First-principles data

Crystal & Symmetry & Method & Bader volume averaged over Cs sites [Å3] & Bader volume averaged over I sites [Å3] \\
\hline
cesium triiodide (CsI3) & #62 & r2SCAN+rVV10 & 39.0 & 48.8 \\